Calculated properties

Task: estimate the rigid-ion Morse (force field) result for monoclinic GeTiO₄ (Cc) (-2% (100) biaxial strain) (remark: doubtful).
Answer: V/N 21.3 A^3/atom